Computed values

Within r2SCAN, MnAl3 (space group I4/mmm) is found to have a net moment of 0.0 μB/atom. Li2ZnSnTe4 (space group I-42m) was studied in r2SCAN+rVV10, where its net moment equals 0.0 μB/atom. Within r2SCAN+rVV10, As1 Se1 Y1 (space group #129) is found to have a net moment of 0.0 μB/atom. Within r2SCAN+U+rVV10, Cu1 Mo3 O24 Ra8 Y4 (space group #139) is found to have a net moment of 0.0 μB/atom. Al1 Li1 Ni3 O5 (space group #12) was studied in HSE06, where its net moment equals 0.0 μB/atom. Within r2SCAN, Mg2 Nb2 O7 (space group #14) is found to have a net moment of 0.0 μB/atom. MgNi2P4 (space group Fddd) was studied in r2SCAN, where its net moment equals 0.0 μB/atom. Within r2SCAN, Cs2 Li2 O4 Si1 (space group #2) is found to have a net moment of 0.0 μB/atom. Within r2SCAN+U, fresnoite-type Rb2V3O8 (remark: the magnetic order is undecided) is found to have a net moment of 0.1 μB/atom. S7 Se1 (space group #2) was studied in r2SCAN+rVV10, where its net moment equals 0.0 μB/atom. Within r2SCAN, Ag2 F3 (space group #167) is found to have a net moment of 0.2 μB/atom. Within r2SCAN, Ga4 O7 Sn1 (space group #31) is found to have a net moment of 0.0 μB/atom. TiGaAl (space group I41/amd) was studied in r2SCAN, where its net moment equals 0.0 μB/atom. BaCu3S3 (space group Pm-3n) was studied in r2SCAN+rVV10, where its net moment equals 0.0 μB/atom. Within r2SCAN, Ba1 O2 Pb1 (space group #15) is found to have a net moment of 0.0 μB/atom. Within r2SCAN+U, BaVF6 (space group P-1) (remark: the magnetic order is undecided) is found to have a net moment of 0.1 μB/atom. Within r2SCAN, betaII-Li3VO4 is found to have a net moment of 0.0 μB/atom. Within r2SCAN, C2 Ta1 Zr2 (space group #15) is found to have a net moment of 0.0 μB/atom. Ba1 O15 Sr4 Ti5 (space group #123) was studied in r2SCAN, where its net moment equals 0.0 μB/atom. Within r2SCAN, Cr3 Mg1 S8 V1 (space group #160) is found to have a net moment of 0.7 μB/atom. MnCo2 (space group P-3m1) was studied in r2SCAN, where its net moment equals 2.4 μB/atom. Mg1 N2 Ti1 (space group #141) was studied in r2SCAN, where its net moment equals 0.0 μB/atom. Within r2SCAN+U, Cu1 Mg3 Na1 O12 V3 (space group #15) is found to have a net moment of 0.0 μB/atom. Within r2SCAN, scheelite ZrGeO4 is found to have a net moment of 0.0 μB/atom. Within HSE06, Mg2FeO2(BO3) (space group Pbam) (remark: the magnetic order is undecided) is found to have a net moment of 0.0 μB/atom. Within r2SCAN+rVV10, Li(NH3)BH4 (space group P212121) is found to have a net moment of 0.0 μB/atom. Within r2SCAN+U+rVV10, FeSO3·3H2O (space group #14) is found to have a net moment of 0.0 μB/atom. Al1 N3 Zr4 (space group #194) was studied in r2SCAN, where its net moment equals 0.0 μB/atom. Within r2SCAN, CoSbAs (space group P21/c) is found to have a net moment of 0.0 μB/atom. Pd2 Ti1 (space group #139) was studied in r2SCAN, where its net moment equals 0.0 μB/atom. Within r2SCAN, Cu4 Nb5 Si4 (space group #87) is found to have a net moment of 0.0 μB/atom. Within r2SCAN, AgSn2Te3 (space group Immm) is found to have a net moment of 0.0 μB/atom.